Formula  System  Functional  Remark  Desorption rate constant at 200 °C, log10(k/s⁻¹)  Desorption rate constant at 300 °C, log10(k/s⁻¹)  Desorption rate constant at 400 °C, log10(k/s⁻¹)
molecularly adsorbed cyclohexa-1,3-diene on rhodium (111)  chd: 1,3-cyclohexadiene  detailed balance with unit sticking on r2SCAN+rVV10//rev-vdW-DF2  the same calculation in rev-vdW-DF2 missed its lab check on binding energies; the slab's lower magnetic state isn't used  -11.5  -6.3  -2.7
Al(CH3CH(CH2)CH3)2Cp adsorbed on Al-terminated γ-TiAl(110)  -  detailed balance with unit sticking on rev-vdW-DF2  this method missed its lab check on binding energies; some starts fell apart, so it may be short-lived  10.8  12.3  13.3
CHICO* on Ru(0001)  -  detailed balance with unit sticking on optB88-vdW//rev-vdW-DF2  the same calculation in rev-vdW-DF2 missed its lab check on binding energies; some starts fell apart, so it may be short-lived  -14.6  -8.8  -4.8
Mo(PF3)6 adsorbed on Mo(110)  -  detailed balance with unit sticking on r2SCAN+rVV10//rev-vdW-DF2  the same calculation in rev-vdW-DF2 missed its lab check on binding energies  12.0  13.0  13.7